Simulation summary

1. Mg1 Ni2 Ta1 (No. 123), cell parameters taken from MgTaRh2: DFT (LDA) density of electronic states g(E) within roughly 0.2 eV on either side of the Fermi level 0.755 states/eV per atom, ⟨vF⟩ 3.458 10⁵ m/s
2. MoCo (P4/mmm): r2SCAN+rVV10 density of electronic states g(E) within roughly 0.2 eV on either side of the Fermi level 0.561 states/eV per atom, ⟨vF⟩ 5.970 10⁵ m/s
3. VTe2 (P-3m1), +1.2% shear strain between [1-100] and [0001]: rVV10 density of electronic states g(E) within roughly 0.2 eV on either side of the Fermi level 0.879 states/eV per atom, ⟨vF⟩ 1.858 10⁵ m/s, spin polarization near EF 74.44 %, largest atomic spin magnetic moment 1.358 μ_B, strain energy per atom 0.197 meV atom⁻¹, shear stress σs 0.191 GPa
4. Ta2WSi6 (C222): DFT-HSE06 density of electronic states g(E) within roughly 0.2 eV on either side of the Fermi level 0.187 states/eV per atom